Compound	Case	Theory	Remark	Result
amorphous oxide of In and Zn in the atomic ratio 1:1	In atom (with a share of the trapped electrons; neighbours O at 2.10, 2.16, 2.24 and 2.61 Å; H at 2.42 Å; nearest metal Zn at 2.63 Å; 1.6 Å from the defect) at an O vacancy with one H 2.0 Å away (charge -1; as H on metal; the missing O was bonded to 1 In and 3 Zn; the metals nearest to the vacant site are In at 1.6 Å, Zn at 1.9 Å, Zn at 2.1 Å, Zn at 2.6 Å and Zn at 3.3 Å)	LAK on r2SCAN geometries	such values missed their lab check, which had only other elements; a learned potential made the glass; it may ionize in a larger cell; metals trap two of the electrons, and in HSE06 such forms are almost never as stable as charge +1	quadrupole coupling constant C_Q of ¹¹⁵In -340 MHz; electric field gradient asymmetry parameter 0.56
intermediate of the gas-phase silylation Rh(acac)(cod) + SiH2Cl2 → Rh(SiHCl2)(cod) + Hacac	singlet, whose only reacting bonds are the old Rh-O and the new Rh-Si; Hacac: acetylacetone (enol), acac: acetylacetonate, cod: 1,5-cyclooctadiene	ωB97X-D3(BJ)	-	hydrogen–oxygen distance for the bond that the reaction forms 2.43 Å; MBO(H–O) for the bond formed during the reaction 0.00